* Y2Cu(SO4)2(TeO3)2 in P-1, #2: r2SCAN and HSE06 highest polar longitudinal frequency 1252 cm-1
* orthorhombic bismuth selenide in Pnma, #62: r2SCAN and r2SCAN+rVV10 highest polar longitudinal frequency 193 cm-1
* Pd(SO4)2 in C2/m, #12: r2SCAN and r2SCAN+rVV10 highest polar longitudinal frequency 1349 cm-1
* orthorhombic silver sulfate: r²SCAN highest polar longitudinal frequency 1122 cm-1
* LiV2O5 in Pmn21, #31: r2SCAN+U and HSE06 highest polar longitudinal frequency 1079 cm-1
* Mn2FeNbO6 in R3, #146: r2SCAN+U and HSE06 highest polar longitudinal frequency 771 cm-1
* Na2CoCl4 in Pnma: r2SCAN+U and HSE06 highest polar longitudinal frequency 343 cm-1
* CaIrTeO6 in P-31c, #163: r2SCAN and HSE06 highest polar longitudinal frequency 696 cm-1
* LiSrP in P63/mmc: r²SCAN highest polar longitudinal frequency 447 cm-1
* LaCoN3 in P-1, #2: r2SCAN and HSE06 highest polar longitudinal frequency 1862 cm-1
* BaAgZnF6 in C2, #5: r2SCAN and HSE06 highest polar longitudinal frequency 476 cm-1
* BaSr3Si2 in Pmc21, #26: r²SCAN highest polar longitudinal frequency 245 cm-1
* Sr3BiN in Pm-3m, #221: r2SCAN and r2SCAN+rVV10 highest polar longitudinal frequency 345 cm-1
* Rb2ThSi3O9 in P63/m, #176: r²SCAN highest polar longitudinal frequency 1100 cm-1
* Rb2Zr3OF12 in R-3m, #166: r²SCAN highest polar longitudinal frequency 679 cm-1
* Rb7Au5O2 in Immm, #71: r²SCAN highest polar longitudinal frequency 553 cm-1